The reaction O-H* + Ru(cymene)(chd) → O-Ru(chd)(cymene·H)* (Ru(cymene)(chd) = (1,3-cyclohexadiene)(p-cymene)ruthenium) at a full inhibitor layer of (dimethylamino)trimethylsilane (bound by SiMe3(NMe2) + H* → SiC3H9* + C2H7N; 2.8 per nm²) on amorphous SiO2 with 4.1 OH/nm² (1.45 nm² surface unit cell, gas-phase pressure of 10 Pa) was studied in transition-state theory on r2SCAN+rVV10 (remark: not checked against measurements; from a constrained structure, not a true saddle; includes a rearrangement of the surface; one patch of a glass that a learned potential made; the slab has a lower form; with estimated vibrations), where its log10 of the prefactor of the reaction from the adsorbed state in s⁻¹ (250 °C) equals 12.2 and its log10 of the rate constant of the reaction from the adsorbed state in s⁻¹ (250 °C) equals -30.0.
Within RPBE on r2SCAN+rVV10 geometries, a wurtzite-phase GaN (0001) layer between two grounded Zr (0001) contacts (8 cation planes thick, hcp Zr strained to fit the film, single domain) (remark: not checked against measurements; an electrode reconstructed; an interface reacted) is found to have an out-of-plane electric field in the film (negative if it opposes the polarization) of 6.7 MV/cm.
the gas-phase dissociation SiH3CH2SiH2Me⁺ → SiH2Me⁺ + CH2SiH3 (parent molecule: 1,3-disilabutane) was studied in ωB97M-V//ωB97X-D3(BJ) (remark: not checked against measurements), where its dissociation energy at 0 K equals 1.44 eV.
the fragmentation of adsorbed CHNH2 into NH2 and CH adspecies on Si-terminated Mo3Si(110) was studied in harmonic transition-state theory on RPBE//rev-vdW-DF2, where its log10 of the forward rate constant in s⁻¹ (200 °C) equals 4.8, its log10 of the forward rate constant in s⁻¹ (300 °C) equals 6.4, its log10 of the forward rate constant in s⁻¹ (400 °C) equals 7.5 and its log10 of the backward rate constant in s⁻¹ (300 °C, per site at unit coverages) equals 1.9.
The initial uptake of pentakis(dimethylamido)tantalum after the inhibitor acetic acid (100 Pa; a layer with a one-molecule gap in each cell wherever it stays) on pristine Cu(111) compared to a-SiO2 with a surface OH density of 4.1 per nm² (precursor pressure of 10 Pa) was studied in transition-state theory on r2SCAN+rVV10 (no better than guessing on published processes) (remark: this method missed its lab check on sticking probabilities; first steps on ideal surfaces, not a film's selectivity; one patch of a glass that a learned potential made; the slab has a lower form; this approach missed its lab check on selectivity; uptake on Cu(111) is rough; uptake on SiO2 is rough), where its log10 of the uptake rate on Cu(111) over that on SiO2 (150 °C) equals -12.6 and its log10 of the uptake rate on Cu(111) over that on SiO2 (250 °C) equals -9.7.
The reaction SiH2Cl* → SiH* + HCl(g) (elimination from an adsorbed fragment; the group's Cl leaves with one of its own H atoms) at two bonded surface atoms (Ge-SiH2Cl and Ge-H) on Ge(110) surface with all other surface sites capped by H (1.36 nm² supercell) was studied in r2SCAN+rVV10 (remark: not checked against measurements), where its activation barrier equals 2.62 eV, its reverse barrier (from the adsorbed products) equals 0.11 eV and its overall barrier (largest rise from any state to a later one, desorption included) equals 2.82 eV.
Within r2SCAN+rVV10, the etch step *WBr + *Br → WBr2(g) (the W is an adatom, and takes Br from the terrace) on W(110) with a terrace Br coverage of 3.5 nm⁻² (1.13 nm² supercell) is found to have a Bader charge of the reacting Br atom at the transition state of -0.56 e.
the gas-phase reaction [AlCl2(NEtMe)]2 → 2 AlCl2(NEtMe) was studied in ωB97M-V//PBE0-D3(BJ) (remark: not checked against measurements), where its dissociation enthalpy at 298 K equals 282.8 kJ/mol, its Gibbs energy of reaction at 298 K and 1 bar equals 211 kJ/mol, its Gibbs energy of reaction at 500 K and 1 bar equals 163 kJ/mol and its Gibbs energy of reaction at 700 K and 1 bar equals 117 kJ/mol.
Within DD-PBE0, O interstitial in amorphous In-Ga-Zn-O (In:Ga:Zn = 3:1:1) (at a site where it rests at charge 0 as a peroxide ion, with O bonded to Zn at 1.96 Å, In at 2.22 Å, In at 2.26 Å, and O bonded to Ga at 2.03 Å, Zn at 2.05 Å, In at 2.59 Å, Fermi level at the conduction band minimum, against ½O2) (remark: a learned potential made the glass; not checked against measurements, and a related check on crystals missed; one site in one model) is found to have a formation energy (charge 0) of 0.95 eV and a formation energy (charge -2) of -1.44 eV.
gaseous NH2 (name: amino radical) was studied in ωB97M-V//ωB97X-D3(BJ), where its N 2p share of the extra electron's orbital in the relaxed anion equals 96 %, its share of the extra electron's orbital in the relaxed anion that lies outside the free atoms' occupied shells equals 4 % and its root-mean-square radius of the extra electron's orbital in the relaxed anion equals 1.3 Å.
Within HSE, Ni12 P7 Y2 (P-6) (r²SCAN geometry) is found to have a mean Fermi velocity of 3.56 ×10⁵ m/s.
Within r2SCAN+rVV10, tetragonal (P42/nmc) HfO2 with Mg on 3.12% of the cation sites and compensating vacancies on 1.56% of the O sites (clamped to the polar phase's (001) plane at -2% biaxial strain, in its own lowest orientation, one quasi-random Hf31MgO63 cell) is found to have a volume per cation site of 32.63 Å³ and a mean in-plane stress (positive if tensile) of -4.4 GPa.